Calculated properties

- YFe2GeP [I4mm], -1.2% uniaxial strain along [110]: DFT-r2SCAN average lateral strain 0.311 %
- rhombohedral HgZn₄Te₅ (mercury zinc telluride) [R3m], -1% uniaxial strain along [0001]: DFT-r2SCAN average lateral strain 0.262 %
- trigonal Nb₃Co₂NiSi₃ (niobium cobalt nickel silicide) [P3m1], -1% uniaxial strain along [0001]: DFT-r2SCAN average lateral strain 0.327 %
- rhombohedral Zn₂Cd₅S₆Se [R3m], -1% uniaxial strain along [0001]: DFT-r2SCAN average lateral strain 0.311 %
- trigonal MoNb₃Se₂Te₆ [P3m1], -0.5% uniaxial strain along [1-100]: r2SCAN+rVV10 average lateral strain 0.153 %
- V2TiZr2N5 [R3m], +1.5% uniaxial strain along [0001]: DFT-r2SCAN average lateral strain -0.539 %
- Ag3NO3Se [R3c], +1.5% uniaxial strain along [1-100]: DFT-r2SCAN average lateral strain -0.618 %
- calcite-type MnCO₃, +1% uniaxial strain along [0001]: DFT-r2SCAN average lateral strain -0.239 %
- Zr6CrSb2 [P-62m], -0.5% uniaxial strain along [1-100]: DFT-r2SCAN average lateral strain 0.219 %
- rhombohedral In₄PSb₃ [R3m], -0.75% uniaxial strain along [0001]: DFT-r2SCAN average lateral strain 0.178 %
- tetragonal Mo₂N (molybdenum nitride) [I4₁/amd], +1.6% uniaxial strain along [110]: DFT-r2SCAN average lateral strain -0.490 %
- tetragonal Cu₅SnSi (copper tin silicide) [P4/mmm], -2% uniaxial strain along [110]: DFT-r2SCAN average lateral strain 0.764 %
- rhombohedral AlIn₄N₄As [R3m], +1.2% uniaxial strain along [0001]: DFT-r2SCAN average lateral strain -0.305 %
- hexagonal TiBaSe₃, +1% uniaxial strain along [0001]: DFT-r2SCAN average lateral strain -0.160 %
- trigonal MgZnSe₂ (magnesium zinc selenide) [P3m1], +3% uniaxial strain along [0001]: DFT-r2SCAN average lateral strain -0.748 %
- rhombohedral CaSb₂RuO₆ [R3], -4.5% uniaxial strain along [0001]: DFT-PBEsol average lateral strain 0.526 %
- orthorhombic Ir-In compound IrIn₂ [Fddd], -1.5% uniaxial strain along [100]: DFT-r2SCAN average lateral strain 0.515 %
- tetragonal Pd-Au-Cu compound Pd₆AuCu [P4/mmm], +1.2% uniaxial strain along [001]: DFT-r2SCAN average lateral strain -0.482 %
- tetragonal AgZnTe₂ (silver zinc telluride) [I4̄2d], +1.5% uniaxial strain along [110]: DFT-r2SCAN average lateral strain -0.606 %
- tetragonal Sc₂TiZnN (scandium titanium zinc nitride) [P4/mmm], -1.5% uniaxial strain along [001]: DFT-r2SCAN average lateral strain 0.321 %
- Ti2GaC [R3m], +1% uniaxial strain along [1-100]: DFT-r2SCAN average lateral strain -0.180 %
- D019 Ti3Sn [P63/mmc], +0.75% uniaxial strain along [0001]: DFT-r2SCAN average lateral strain -0.173 %
- C4H5NO4Se [P-1], +2.4% uniaxial strain along [010]: rVV10 (remark: doubtful: a label or description may not fit the structure that was computed) average lateral strain -1.037 %
- NbPt3S3Se5 [P3m1], +1.5% uniaxial strain along [0001]: r2SCAN+D3(BJ) average lateral strain -0.154 %